Calculated properties

compound	space group	method	cell volume per atom [Å3/atom]
CaLa<sub>2</sub>Ag<sub>2</sub>Al<sub>7</sub>	R-3m, no. 166	r²SCAN	20.9
CsNaCeO<sub>3</sub>	P2<sub>1</sub>/m, no. 11	r²SCAN	20.4
Bi<sub>4</sub>(BO<sub>3</sub>)<sub>4</sub>(O<sub>2</sub>)	P-1, no. 2	r²SCAN	14.7
MgHgSnS<sub>4</sub>	Imma, no. 74	r²SCAN	22.4
Ni5Sn	Cmmm	r²SCAN	11.9
Mn3FeP4	Pm	r²SCAN	12.1
CsAgBiBr6	C2	r²SCAN+rVV10	39.5
KBeGaAs<sub>2</sub>	C2/m, no. 12	r²SCAN	23.4